## InGa2AlAs4 [Pm], Hg substituting for Ga (site 2 of 2), 1 in 8
DFT-PBEsol results
calculated HOMO-LUMO gap: 0.000 eV